DFT results

optB86b-vdW on r²SCAN geometries gives a Mg substitutional on Cu (MgCu) in CuAl2 (copper dialuminide) (I4/mcm) (remark: not checked against measurements) a Mg impurity formation energy, referenced to bulk Mg and bulk Cu of 1.48 eV.

r²SCAN+rVV10 predicts that one He atom in Al3O3N glass (deepest energy well in a single cell, centered 2.18 Å from the closest atom of the undisturbed matrix, with a closest contact of 2.20 Å between He and Al) (remark: not checked against measurements; a learned potential made the glass) has a solution energy (relative to the free gas, negative if bound) of 0.34 eV and a zero-point correction to the dissolution energy of 0.06 eV.

PBE0-D3(BJ) on r²SCAN+rVV10 geometries predicts that one He atom in amorphous Zr2Al2O7 (at one cell's lowest site, centred 2.18 Å from the nearest atom of the undisturbed glass, closest contact He to O 2.32 Å) (remark: not checked against measurements; a learned potential made the glass) has a solution energy (relative to the free gas, negative if bound) of 0.48 eV.

PBEsol on rescaled RPBE geometries predicts that an interstitial H atom (H_i) in Ni (nickel) (Fm-3m) (ferromagnetic, most stable site, H taken from H2 gas) has a solution energy without ZPE correction of -0.11 eV and an energy of solution E_sol corrected for zero-point vibrations using RPBE frequencies of -0.09 eV.

RPBE on rescaled r²SCAN geometries gives F bound to the O vacancy in IrO2 (iridium oxide) (P42/mnm) (F with 3 Ir and 1 O neighbors, including O vacancy formation, chemical potentials from gaseous F2 for F and the pure element for O) (remark: not checked against measurements) a solution energy without ZPE correction of 0.21 eV and a dissolution energy with r2SCAN zero-point correction of 0.25 eV.

RPBE on rescaled r²SCAN geometries predicts that an interstitial B atom (B_i) in Ni3Si (trinickel silicide) (Pm-3m) (B at the most stable site, with 6 Ni neighbors, α-rhombohedral boron reference) (remark: not checked against measurements) has a solution energy without ZPE correction of 0.77 eV.

PBE0-D3(BJ) on r²SCAN+rVV10 geometries predicts that one CH4 molecule in hydrogenated a-SiCN containing 21 atom % H (Si46N32C26H28 supercell) (at the minimum-energy site of one simulation cell, centre 2.46 Å from the closest atom of the guest-free glass, closest contact H···H = 2.21 Å) (remark: not checked against measurements; the glass is a bond-switching model; for the intact gas, which may also react with the glass) has a solution energy (relative to the free gas, negative if bound) of -0.42 eV.

PBEsol on rescaled r²SCAN geometries predicts that F bound to the Mo vacancy in Mo3Si (trimolybdenum silicide) (Pm-3n) (F uptake from HF with H2 evolution, at a site bordered by 3 Mo and 3 Si, counting the cost of creating the vacancy by moving one Mo to its elemental phase) (remark: not checked against measurements) has a solution energy without ZPE correction of 3.90 eV and a dissolution energy with r2SCAN zero-point correction of 3.84 eV.

RPBE on r²SCAN geometries gives amorphous Cu50Ta50 with one added Ta atom (inserted into the largest voids, then relaxed, average over sites) (remark: not checked against measurements; a learned potential made the glass) a solution energy relative to bulk Ta of 0.91 eV.

r²SCAN+rVV10 on r²SCAN geometries gives an extra Co atom in hydrogenated amorphous silicon carbide (SiC:H) with 42% H (in charge state -1, EF = (E_VBM + E_CBM)/2, averaged over the most favourable site per cell) (remark: not checked against measurements; the glass is a bond-switching model; the glass settled further in some cells) a solution energy relative to bulk Co of 1.66 eV and an incorporation energy relative to an isolated Co atom of -3.23 eV.

r²SCAN predicts that interstitial N in Ti (P63/mmc) (most stable site, N next to 6 Ti, N taken from N2 gas) (remark: this method missed its lab check on heats of solution) has a solution energy without ZPE correction of -4.23 eV and a dissolution energy including zero-point vibrational energy of -4.21 eV.

r²SCAN+rVV10 on rescaled r²SCAN geometries gives interstitial F in TiN (Fm-3m) (most stable site, F next to 4 Ti and 4 N, F taken from HF with release of H2) (remark: not checked against measurements) a solution energy without ZPE correction of 5.12 eV and a dissolution energy with r2SCAN zero-point correction of 5.11 eV.

r²SCAN+rVV10 on r²SCAN geometries predicts that an interstitial Cu atom in amorphous hydrogenated silicon carbonitride, a-SiCN:H, containing 39 at.% H (in charge state +1, EF = (E_VBM + E_CBM)/2, averaged over the most favourable site per cell) (remark: not checked against measurements; the glass is a bond-switching model; the glass settled further in some cells) has a solution energy relative to bulk Cu of 1.98 eV and an incorporation energy relative to an isolated Cu atom of -2.15 eV.

r²SCAN+rVV10 on r²SCAN geometries gives indium interstitial in methylated silica glass (SiCOH) with two methyls per three silicon atoms (in charge state +2, EF = (E_VBM + E_CBM)/2, averaged over the most favourable site per cell) (remark: not checked against measurements; the glass is a bond-switching model) a solution energy relative to bulk In of 4.22 eV and an incorporation energy relative to an isolated In atom of 1.58 eV.

RPBE on r²SCAN geometries gives Ag substituting for N in tetragonal Ti₂N (dititanium nitride) (P4₂/mnm, #136) (rich limits from the elemental reference phases or the onset of spontaneous vacancy formation, neglecting secondary compound phases) (remark: not checked against measurements) a defect formation energy of dissolved Ag, Ti-rich chemical potentials, bulk Ag reference of 4.79 eV and a defect formation energy of dissolved Ag, N-rich chemical potentials, bulk Ag reference of 8.34 eV.

DD-PBE0 on r²SCAN geometries gives an extra Al atom in porous organosilicate glass (SiCOH) with two methyl groups to three Si (charge +1, Fermi level at mid-gap, mean over cells' lowest sites) (remark: not checked against measurements; the glass is a bond-switching model) an incorporation energy relative to an isolated Al atom of -3.53 eV.

RPBE on r²SCAN geometries predicts that interstitial Si in Ta2N (P-31m) (remark: not checked against measurements; it pushes an atom of N off its site) has a solution energy of Si relative to bulk Si of 4.20 eV.

PBEsol on r²SCAN geometries predicts that amorphous Ti37Al27C36 with one added Si atom (inserted into the largest voids, then relaxed, average over sites) (remark: not checked against measurements; a learned potential made the glass) has a solution energy relative to bulk Si of -0.12 eV.

r²SCAN+rVV10 on rescaled r²SCAN geometries gives O trapped at a vacancy of N in TaN (P-62m) (O next to 5 Ta, including the vacancy's formation, O taken from O2 gas, removed N referred to the pure element) (remark: not checked against measurements) a solution energy without ZPE correction of -0.61 eV and a dissolution energy with r2SCAN zero-point correction of -0.57 eV.

DD-PBE0 on r²SCAN geometries predicts that low-density a-SiO2 with one extra Al atom (in charge state +2, EF = (E_VBM + E_CBM)/2, averaged over the most favourable site per cell) (remark: not checked against measurements; the glass is a bond-switching model; charge or spin leaves the guest in some cells) has an incorporation energy relative to an isolated Al atom of -1.91 eV.

DD-PBE0 on r²SCAN geometries predicts that an extra Fe atom in amorphous SiO2 (charge -1, Fermi level at mid-gap, mean over cells' lowest sites) (remark: not checked against measurements; a learned potential made the glass) has an incorporation energy relative to an isolated Fe atom of 2.90 eV.

r²SCAN on r²SCAN+rVV10 geometries gives one H2 molecule in amorphous SiO2 (at one cell's lowest site, centred 3.03 Å from the nearest atom of the undisturbed glass, closest contact H to O 2.74 Å) (remark: not checked against measurements; a learned potential made the glass) a solution energy (relative to the free gas, negative if bound) of -0.04 eV.

RPBE on r²SCAN geometries predicts that a Na substitutional on Ta (NaTa) in TaSi2 (tantalum disilicide) (P6222) (element-rich limits at μi = μi(pure element) or where a vacancy formation energy reaches zero, other compounds neglected) (remark: not checked against measurements) has a defect formation energy of dissolved Na, Ta-rich chemical potentials, bulk Na reference of 3.78 eV and a defect formation energy of dissolved Na, Si-rich chemical potentials, bulk Na reference of 2.45 eV.

HSE06 on r²SCAN geometries gives amorphous InGaZnO4 with one added Li atom (in charge state +1, EF = (E_VBM + E_CBM)/2, averaged over the most favourable site per cell) (remark: not checked against measurements; a learned potential made the glass) an incorporation energy relative to an isolated Li atom of -5.21 eV.

PBEsol on rescaled RPBE geometries gives vacancy-trapped nitrogen in Co (cobalt) (P63/mmc) (ferromagnetic phase, 5 Co in the first shell of N, counting vacancy creation, N2 gas as the nitrogen source) (remark: not checked against measurements) a solution energy without ZPE correction of 1.71 eV and an energy of solution E_sol corrected for zero-point vibrations using RPBE frequencies of 1.74 eV.

rev-vdW-DF2 on r²SCAN+rVV10 geometries gives one Cl2 molecule in organosilicate glass (SiCOH) with CH3/Si = 2/3 (Si27C18O45H54 model) (deepest energy well in a single cell, centered 1.96 Å from the closest atom of the undisturbed matrix, with a closest contact of 2.74 Å between Cl and H) (remark: not checked against measurements; the glass is a bond-switching model; for the intact gas, which may also react with the glass) a solution energy (relative to the free gas, negative if bound) of -0.25 eV.

optB86b-vdW on r²SCAN geometries gives a Mg substitutional on Sc (MgSc) in Al3Sc (scandium trialuminide) (Pm-3m) (element-rich limits at μi = μi(pure element) or where a vacancy formation energy reaches zero, other compounds neglected) (remark: not checked against measurements) a defect formation energy of dissolved Mg, Al-rich chemical potentials, bulk Mg reference of 0.31 eV and a defect formation energy of dissolved Mg, Sc-rich chemical potentials, bulk Mg reference of 2.23 eV.

r²SCAN gives a Co substitutional on N (CoN) in AlNTi2 (P63/mmc) (remark: not checked against measurements) a solution energy of Co relative to bulk Co and N2 of 7.40 eV.

r²SCAN predicts that a Cu substitutional on Mo (CuMo) in MoP (molybdenum phosphide) (P-6m2) (remark: not checked against measurements) has a Cu impurity formation energy, referenced to bulk Cu and bulk Mo of 2.44 eV.

r²SCAN predicts that an interstitial O atom (O_i) in CoAl (cobalt aluminide) (Pm-3m) (most favorable position, O surrounded by 2 Co and 4 Al atoms, with respect to O in gaseous O2) (remark: not checked against measurements; run without spin, though r2SCAN would give the crystal moments) has a solution energy without ZPE correction of 0.15 eV and a dissolution energy including zero-point vibrational energy of 0.17 eV.

PBEsol on rescaled r²SCAN geometries gives H bound to the Ti vacancy in AlCTi2 (P63/mmc) (H coordinated by 3 Ti, one Al displaced from its lattice site onto the Ti sublattice, vacancy formation energy included, referenced to H2 gas and elemental Ti) (remark: not checked against measurements) a solution energy without ZPE correction of 3.38 eV and a dissolution energy with r2SCAN zero-point correction of 3.45 eV.

RPBE on r²SCAN geometries gives a Pd substitutional on Ti (PdTi) in TiSi2 (titanium disilicide) (Fddd) (remark: not checked against measurements) a Pd impurity formation energy, referenced to bulk Pd and bulk Ti of 1.49 eV.